Calculated properties

crystal & space group & method & reflectivity for light of wavelength 450 nm [%] & reflectivity for light of wavelength 550 nm [%] & reflectivity for light of wavelength 633 nm [%] & reflectivity for light of wavelength 650 nm [%] \\
\hline
La-Rh-Au compound LaRhAu$_{2}$ & No. 139 & r²SCAN & 51 & 51 & 55 & 55 \\
La-Ag-Zn compound LaAgZn$_{2}$ & No. 62 & r²SCAN & 60 & 61 & 59 & 60 \\
Cd-In-Ga compound CdIn$_{5}$Ga$_{4}$ & No. 123 & r²SCAN & 91 & 91 & 90 & 90 \\
NpAm$_{4}$O$_{10}$ (neptunium americium oxide) & No. 139 & r²SCAN & 11 & 8 & 8 & 13 \\
BaNi5Sb3 & Cmcm & r²SCAN & 35 & 52 & 57 & 57 \\
Ba-Pd-In-Sn compound Ba$_{2}$Pd$_{3}$In$_{4}$Sn & No. 115 & r²SCAN & 46 & 60 & 68 & 68 \\
Sc8Te & I4/mmm & r²SCAN & 43 & 49 & 52 & 53 \\
Rh$_{2}$CrGe (rhodium chromium germanide) & No. 139 & r²SCAN & 59 & 63 & 59 & 59 \\
Au6SnSb & I4/mmm & r²SCAN & 66 & 68 & 68 & 69 \\
Sb$_{4}$Se$_{3}$ & No. 166 & r²SCAN+rVV10 & 60 & 62 & 58 & 57 \\
Ba-Bi compound BaBi$_{3}$ & No. 221 & r²SCAN+rVV10 & 67 & 72 & 76 & 75 \\
YPt2GaAl & I-4m2 & r²SCAN & 35 & 64 & 73 & 73 \\
Sc-Hf-Al compound ScHfAl$_{2}$ & No. 123 & r²SCAN & 49 & 53 & 52 & 52 \\
Ti-Pt compound Ti$_{3}$Pt$_{4}$ & No. 148 & r²SCAN & 51 & 52 & 53 & 54 \\
Ca$_{2}$NiIr$_{3}$As$_{4}$ (calcium nickel iridium arsenide) & No. 115 & r²SCAN & 39 & 44 & 52 & 53 \\
Sc11Pt4Al9 & Cmmm & r²SCAN & 54 & 55 & 57 & 56 \\
Nd-Ga compound NdGa$_{2}$ & No. 191 & r²SCAN & 44 & 48 & 36 & 36 \\
Ca-Hf-Ni-Al compound CaHfNi$_{2}$Al$_{4}$ & No. 38 & r²SCAN & 52 & 55 & 54 & 53 \\
La-Pt compound La$_{3}$Pt$_{2}$ & No. 166 & r²SCAN+rVV10 & 44 & 59 & 64 & 64 \\
LaNi$_{2}$Si$_{3}$ (lanthanum nickel silicide) & No. 139 & r²SCAN & 44 & 44 & 44 & 45 \\
Cu-Au-Ga compound Cu$_{2}$AuGa & No. 119 & r²SCAN & 53 & 64 & 76 & 78 \\
Ca-Mg-Pt-Sn compound Ca$_{2}$Mg$_{3}$Pt$_{2}$Sn & No. 8 & r²SCAN & 48 & 50 & 57 & 59 \\
Au-Zn compound AuZn$_{8}$ & No. 139 & r²SCAN & 81 & 89 & 90 & 90 \\
Mg-Ag-In-Sn compound MgAg$_{7}$In$_{2}$Sn$_{2}$ & No. 139 & r²SCAN & 78 & 77 & 81 & 81 \\